Computed values

Compound, Symmetry, Functional, Atomic volume [Å³/atom]
Au4AsP5, Cm, DFT (PBEsol), 19
Al10As2Sb3P5, Pm, AM05, 23